Simulation summary

Within r2SCAN+rVV10, the band of the bend of SiH bonded to three Si (4 modes per cell) at the reacting site after the step SiH3CH3(g) → SiH3* + CH3* (at two bonded surface atoms (bare Si and bare Si)) on otherwise H-covered Si(110) (1.3 nm² cell) (remark: not checked against measurements; the product may have lower forms) is found to have an infrared intensity (per cell, field normal to the surface) of 2.9 km/mol.

Within r2SCAN+rVV10, the band of the skeletal bend at CH bonded to two C and Hf (mixed with the skeletal bend at Hf bonded to 11 C and O; the highest in wavenumber of 3 such; 2 modes per cell) at the reacting site after the step O-H* + Hf(MeCp)2Me(OMe) → O-Hf(MeCp)2Me* + MeOH on α-cristobalite SiO₂(101) surface with 4.9 single silanol groups per nm² (1.6 nm² supercell) (remark: not checked against measurements; the product may have lower forms) is found to have an infrared intensity (per cell, field normal to the surface) of 0.6 km/mol.

Within PBEsol, the band of the skeletal bend at C bonded to O and Ru (mixed with the antisymmetric Ru-C stretch of C bonded to O and Ru; skeletal bend at Ru bonded to six C and N; the lower in wavenumber of 2 such; one mode per cell) at the reacting site after the step Ru(chd)(CO)3 → Ru(chd)(CO)2* + CO (chd = 1,3-cyclohexadiene) on β-Si3N4(0001) with 6.0 NH2 and 6.0 NH per nm² (1.5 nm² cell) (remark: not checked against measurements; the product may have lower forms) is found to have an infrared intensity (per cell, field normal to the surface) of 0.2 km/mol.

The band of the antisymmetric Ru-O stretch of O bonded to four Ru (the lower in wavenumber of 2 such; one mode per cell) at the reacting site after the step RuCp2 → Ru(C5H5)* + C5H5* on Ru(0001), with a quarter layer of O in hcp hollows (2×2) (1.0 nm² supercell) was studied in r2SCAN+rVV10 (remark: not checked against measurements; the product may have lower forms), where its infrared intensity (per cell, field normal to the surface) equals 0.0 km/mol.